DFT results

We ran r2SCAN with semicore states on an O atom (bonded to 3 Ga at 1.78 to 2.00 Å) in amorphous Ga2O3 (defect-free, quenched sample 5) (remark: such values missed their lab check; a learned potential made the glass) and found that its NQCC C_Q for ¹⁷O is 5.34 MHz. We ran r2SCAN+rVV10 on rev-vdW-DF2 geometries on an ordered monolayer of the phosphonic acid C6H7O3P (R-PO(OH)2 → RPO3* + H2, R = phenyl) on bare NiAl(110) surface (remark: not checked against measurements; a small difference, which magnifies errors; at one density or more, the molecules pull a cation off the surface, and may etch it) and found that its differential reaction energy per molecule from 3.46 to 4.33 molecules/nm² (negative = favorable) is -0.1 eV. When a single Bi adatom on monolayer MoSe2 is calculated with r2SCAN+rVV10, the distance to the closest Se atom at the energetically most favorable site is 3.53 Å, the vertical distance above the outermost atom of the clean surface, at the minimum-energy site is 2.97 Å, the Bader charge q in the most favorable site is 0.12 e and the Hirshfeld spin moment (absolute value) of the adsorbed atom at its global-minimum adsorption site is 2.53 μ_B. We ran rev-vdW-DF2 on Ir(211) (stepped surface) with Sc on one top-plane Ir site (remark: this method missed its lab check on pure metals; run without spin, though it may be magnetic) and found that its substitution energy of Sc for Ir relative to bulk Sc and bulk Ir is -3.24 eV and its energy change on moving the impurity to this site from an equivalent site 4.6 Å below the surface is -1.25 eV. We ran HSE06 on r2SCAN geometries on cubic diamond (Fd-3m) with 1.56% substitution of C by As (dopant density 2.8×10²¹ cm⁻³) (periodic array of neutral dopants, at the undoped r2SCAN lattice, no spin-orbit coupling) (remark: not checked against measurements) and found that its free-electron density normalized to the dopant density (n/N_dop) is 1 and its calculated energy gap of the pure host crystal is 5.295 eV. When N_O-N_O in Ga1 In1 O4 Zn1 (space group P2/m) (Ga and Zn ordered in rows, charge -1, spin 1/2, on the O site with 2 Ga and 2 Zn at a mean 2.03 Å and the O site with 2 Ga and 2 Zn at a mean 2.03 Å, about C1 symmetry, nucleus: Ga with 4 O at 1.87 to 2.19 Å and 1 N at 1.91 Å, 1.91 Å from the atom with the most spin) is calculated with r2SCAN on HSE06 geometries, the CQ(⁶⁹Ga) is -21.7 MHz and the net unpaired spin inside the atomic Voronoi polyhedron is -0.008 electrons. We ran DD-PBE0 on r2SCAN geometries on an extra Co atom in OSG (SiCOH) in which one quarter of the bridges are CH2 (charge -1, Fermi level at mid-gap, mean over cells' lowest sites) (remark: not checked against measurements; the glass is a bond-switching model) and found that its solution energy relative to a free Co atom is 1.32 eV. We ran DFT (r2SCAN) on the bound Cl–vacancy pair, with the vacancy on the N site, in Al1 N2 Ti1 (space group I41/amd) (Cl next to 3 Al and 3 Ti and 2 N) and found that its Cl vibrational energy ħω (lowest of three modes, frozen host lattice) is 37 meV, its Cl LVM energy (middle of 3 modes, fixed host) is 44 meV and its energy of the highest of the three local vibrational modes of Cl in a frozen host lattice is 52 meV. When the product complex (PC) for the ligand exchange PtF6(g) + In(CH3)3(g) → Pt(CH3)F5(g) + In(CH3)2F(g) (triplet) is calculated with ωB97X-D3(BJ), the In–F distance (bond formed in the reaction) is 1.94 Å and the MBO of the In–F bond that forms in the reaction is 0.89. We ran DFT (PBEsol) on Sn diffusion along the Σ5 (310)[001] symmetric tilt grain boundary in fcc Rh (remark: the same calculation in r2SCAN missed its lab check) and found that its Em of the substitutional Sn–Rh vacancy pair along [001] is 1.48 eV, its Em of the substitutional Sn–Rh vacancy pair along [1-30] is 1.53 eV and its Sn interstitial/interstitialcy migration energy, [001] direction is 1.49 eV. We ran PBE0-D3(BJ) on r2SCAN+rVV10 geometries on the reaction Si-Si + HBr → Si-Br + H-Si of one molecule with one Si-Si bond in a-SiC:H with 42 at.% H (modeled as Si40C44H60) (at one 2.39 Å bond picked as typical, with the attacked Si bonded to 1 H, 2 C and 1 Si, and the leaving Si to 2 C and 2 Si at angles of 95°, 115° and 130° to the bond) (remark: the same calculation in r2SCAN+rVV10 missed its lab check on reaction energies; the glass is a bond-switching model) and found that its product-state energy with the free molecule plus empty glass as the zero of energy (negative = more stable) is 1.03 eV. We ran r2SCAN+rVV10 on a substrate-free alpha-Al2O3 film (R-3c corundum) with (0001) orientation and 7 layers of cations (indexed on a 4.8 × 4.8 × 13.0 Å cell, 2×2 cell, bare, doped with 2 Mg for Al and 1 O vacancy per 78 Å² cell, dopants in the outermost cation layer) (remark: not checked against measurements) and found that its average effective coordination number of Mg is 2.95, its average nearest-neighbor bond length of Mg is 1.844 Å, its average Bader charge of Mg is 1.66 e, its minimum Mg–Mg separation is 3.64 Å, its distance from the O vacancy to the nearest Mg atom is 2.94 Å and its average change in host bond vectors far from the dopant sites is 0.00 Å. When O_C-Vac_C in 4H-SiC (on the hexagonal site of C and the quasi-cubic site of C, net spin 1 μB at charge +1 and 0 μB at charge 0) is calculated with DD-r2SCAN (remark: such values missed their lab check), the ΔE_rel at q = +1, initial geometry q = 0 is 0.50 eV, the electron–phonon coupling strength (Huang–Rhys factor) in charge state +1, from the geometry of charge state 0 is 10, the effective phonon energy at charge +1, +1/0 configuration coordinate is 44 meV, the ΔE_rel at q = 0, initial geometry q = +1 is 0.56 eV, the electron–phonon coupling strength (Huang–Rhys factor) in charge state 0, from the geometry of charge state +1 is 10 and the effective phonon energy at charge 0, +1/0 configuration coordinate is 51 meV. When an extra S atom in amorphous TaN (mean over cells, most stable site half filled in equilibrium with ideal triplet S2 gas) is calculated with DFT (r2SCAN) (remark: not checked against measurements; the glass itself settled at a site, which makes this unsure; a most stable site has a host atom moved to another place, and a lower one may have been missed; a cell of the glass isn't fully settled; a learned potential made the glass), the log10 of the gas pressure in bar at 25 °C is -49.7, the log10 of the gas pressure in bar at 100 °C is -37.7 and the log10 of the gas pressure in bar at 400 °C is -16.5. We ran harmonic transition-state theory on RPBE//rev-vdW-DF2 on the surface reaction Al(C2H5)3(a) → Al(C2H5)2(a) + C2H5(a) on Al-terminated RuAl(100) with F preadsorbed at 11.2 atoms nm⁻² (1.07 nm² cell) (remark: the layer rearranges into a higher form than its reference, and a lower one may exist; any barrier to entering the layer is left out; may be too fast, as any rise to the separated fragments isn't counted) and found that its log₁₀ of the reaction probability per gas-surface collision at 300 °C, without blocking by the layer is -6.3. When the gas-phase abstraction reaction of Cl atoms with Sn(CH3)4 to give Sn(CH2)(CH3)3 and HCl is calculated with ωB97M-V//ωB97X-D3(BJ), the molar reaction enthalpy ΔrH at T = 298 K is -1.5 kJ mol⁻¹, the reaction Gibbs free energy (T = 100 °C, p = 1 bar) is -22.3 kJ mol⁻¹, the reaction Gibbs free energy (T = 200 °C, p = 1 bar) is -27.9 kJ mol⁻¹, the reaction Gibbs free energy (T = 300 °C, p = 1 bar) is -33.6 kJ mol⁻¹ and the reaction Gibbs free energy (T = 400 °C, p = 1 bar) is -39.2 kJ mol⁻¹.